Computed values

According to MACE-MPA-0 (machine-learned potential), Co2 Fe1 Ge2 Mn1 in Pmc21 (superlattice with a 1 + 1 repeat) has a Debye characteristic temperature from elastic data of 338.7 K.

At the PET-MAD-S 1.6 (machine-learned potential) level, Ag2 Ge1 Si1 Y2 in P-6m2 (superlattice with a 1 + 1 repeat) shows a Debye characteristic temperature from elastic data of 319.6 K.

According to PET-OMAD-S (machine-learned potential), C3 Nb1 Ta1 Ti2 in Cm (superlattice with a 1 + 1 repeat) has a Debye characteristic temperature from elastic data of 587.0 K.

At the MACE-MPA-0 (machine-learned potential) level, Ti3Mn3O in P31m (1 + 1 superlattice) shows a Debye characteristic temperature from elastic data of 350.3 K.

According to PET-MAD-S 1.6 (machine-learned potential), Cd3 Tl3 Zr1 in R-3m (superlattice with a 1 + 1 repeat) has a Debye characteristic temperature from elastic data of 178.0 K.

According to PBEsol, ScInN2 in Pmm2 (3 + 3 superlattice) has a Debye characteristic temperature from elastic data of 407.5 K.

At the MACE-MPA-0 (machine-learned potential) level, Ir5 Mn1 in Cmmm shows a Debye characteristic temperature from elastic data of 429.1 K.

At the PET-OMat-S (machine-learned potential) level, C2 Mo1 Ta1 V2 in Pm shows a Debye characteristic temperature from elastic data of 515.2 K.

According to PET-OMAD-S (machine-learned potential), Al1 Ga1 S1 Se1 Te1 in Cc (superlattice with a 1 + 1 repeat) has a Debye characteristic temperature from elastic data of 206.3 K.

At the SevenNet-0 (machine-learned potential) level, As1 Cr1 Mn1 P1 in Pm (superlattice with a 1 + 1 repeat) shows a Debye characteristic temperature from elastic data of 418.2 K.

At the MACE-MPA-0 (machine-learned potential) level, Al1 Cu1 Pt2 W2 in P4mm (superlattice with a 1 + 1 repeat) shows a Debye characteristic temperature from elastic data of 263.4 K.

According to PET-MAD-S 1.6 (machine-learned potential), B1 C1 Sc4 in Imma (superlattice with a 1 + 1 repeat) has a Debye characteristic temperature from elastic data of 449.7 K.